{"compound": "orthorhombic HfTiSe4 (hafnium titanium selenide)", "space_group": "Imma", "system": "(110) surface plane, 5.2-Å-thick slab", "method": "vdW-DF-cx", "remark": "doubtful: it includes the strain energy of another functional's geometry", "γ_surf [J m⁻²]": 0.61}
{"compound": "KLi2AsBr6", "space_group": "R-3", "system": "(11-20) surface, 13.4 Å film", "method": "r2SCAN", "remark": "doubtful: it includes the strain energy of another functional's geometry", "γ_surf [J m⁻²]": 0.16}
{"compound": "full-Heusler TiMn2Al", "system": "(110) surface plane, 8.3-Å-thick slab", "method": "r2SCAN", "remark": "doubtful", "γ_surf [J m⁻²]": 1.83}
{"compound": "tetragonal intermetallic Y3ScAg2", "space_group": "P4/mmm", "system": "(101) surface plane, 13.6-Å-thick slab", "method": "mBEEF", "remark": "doubtful: it includes the strain energy of another functional's geometry", "γ_surf [J m⁻²]": 1.09}
{"compound": "tetragonal Cu8P (copper phosphide)", "space_group": "I4/mmm", "system": "(100) surface plane, 15.1-Å-thick slab", "method": "r2SCAN+D3(BJ)", "γ_surf [J m⁻²]": 2.16}
{"compound": "tetragonal intermetallic Pd2Cu", "space_group": "I4/mmm", "system": "(110) surface plane, 9.6-Å-thick slab", "method": "r2SCAN", "γ_surf [J m⁻²]": 1.75}
{"compound": "orthorhombic Sc3As2S", "space_group": "Immm", "system": "(010) surface plane, 10.7-Å-thick slab", "method": "SevenNet-l3i5 (machine-learned potential)", "γ_surf [J m⁻²]": 0.54}
{"compound": "tetragonal LaNiRuGe2 (lanthanum nickel ruthenium germanide)", "space_group": "I-4m2", "system": "(100) surface plane, 8.1-Å-thick slab", "method": "r2SCAN", "remark": "doubtful: the cells may differ in a second way, such as a distortion that only some of them made, so their differences needn't come from the stated change", "γ_surf [J m⁻²]": 1.41}
{"compound": "Mg2Cd3STe4", "space_group": "R3m", "system": "(11-20) surface, 6.7 Å film", "method": "HSE06", "γ_surf [J m⁻²]": 0.28}
{"compound": "rhombohedral Al5PAsSb3", "space_group": "R3m", "system": "(11-20) surface plane, 6.3-Å-thick slab", "method": "LDA", "remark": "doubtful: it includes the strain energy of another functional's geometry", "γ_surf [J m⁻²]": 0.79}
{"compound": "tetragonal intermetallic WMo2Cr", "space_group": "P4/mmm", "system": "(110) surface plane, 6.5-Å-thick slab", "method": "SevenNet-0 (machine-learned potential)", "γ_surf [J m⁻²]": 3.10}
{"compound": "tetragonal intermetallic LaPt2Zn2", "space_group": "I4/mmm", "system": "(100) surface plane, 4.0-Å-thick slab", "method": "PBEsol", "γ_surf [J m⁻²]": 1.28}